{"compound": "beta-Si3N4", "space_group": "P63/m", "system": "+0.5% biaxial strain in the (10-10) plane", "method": "PBE0@PBE", "computed band gap E_g [eV]": 6.35, "measured": "unstrained Si3N4 (amorphous): band gap 5.0 eV (stoichiometric)"}
{"compound": "Ca3NAs", "space_group": "Pnma", "method": "PBEsol", "computed band gap E_g [eV]": 0.80}